We ran harmonic transition-state theory on rev-vdW-DF2 on the dissociation of adsorbed CCCHO into adsorbed CHCC and O on Rh(211) (remark: this method missed its lab check on barriers) and found that its base-10 logarithm of the forward reaction rate constant in s⁻¹ at 200 °C is 2.3, its base-10 logarithm of the forward reaction rate constant in s⁻¹ at 300 °C is 4.1, its base-10 logarithm of the forward reaction rate constant in s⁻¹ at 400 °C is 5.4 and its log10 of the reverse rate constant in s⁻¹ at 300 °C, per site at unit coverages is 2.2.
When the elementary step Al(CH<sub>3</sub>)<sub>2</sub>Cl* → Al(CH<sub>3</sub>)Cl* + CH<sub>3</sub>* on RhAl(110) with mixed Al/Rh termination is calculated with harmonic transition-state theory on r2SCAN+rVV10//rev-vdW-DF2 (remark: the same calculation in rev-vdW-DF2 missed its lab check on barriers), the base-10 logarithm of the forward reaction rate constant in s⁻¹ at 200 °C is 12.6, the base-10 logarithm of the forward reaction rate constant in s⁻¹ at 300 °C is 12.6, the base-10 logarithm of the forward reaction rate constant in s⁻¹ at 400 °C is 12.6, the log10 of the reverse rate constant in s⁻¹ at 300 °C, per site at unit coverages is 10.3 and the common logarithm of the reaction probability per molecule striking the surface from the gas at 300 °C is 0.0.
We ran harmonic transition-state theory on RPBE//rev-vdW-DF2 on the reaction CH3CH* → CH2CH* + H* on Al-terminated RuAl(100) and found that its base-10 logarithm of the forward reaction rate constant in s⁻¹ at 200 °C is 3.8, its base-10 logarithm of the forward reaction rate constant in s⁻¹ at 300 °C is 5.4, its base-10 logarithm of the forward reaction rate constant in s⁻¹ at 400 °C is 6.5 and its log10 of the reverse rate constant in s⁻¹ at 300 °C, per site at unit coverages is 4.6.
When Zn(C<sub>2</sub>H<sub>5</sub>)_ads + H_ads → Zn_ads + C<sub>2</sub>H<sub>6</sub>_ads on the (0001) surface of ruthenium is calculated with harmonic transition-state theory on optB88-vdW//rev-vdW-DF2 (remark: the same calculation in rev-vdW-DF2 missed its lab check on barriers), the log10 of the site-normalized forward rate constant in s⁻¹ at unit coverages, 200 °C is -1.1, the log10 of the site-normalized forward rate constant in s⁻¹ at unit coverages, 300 °C is 1.3, the log10 of the site-normalized forward rate constant in s⁻¹ at unit coverages, 400 °C is 3.0 and the log10 of the reverse rate constant in s⁻¹ at 300 °C, per site at unit coverages is 0.2.